Simulation summary

Hf₄TeSe₃H₄I₄ in R3m
functional: vdW-DF
remark: doubtful: it includes the strain energy of another functional's geometry
ΔH_mix relative to HfTeHI (R3m) and HfSeHI (R3m): 1.010 meV atom⁻¹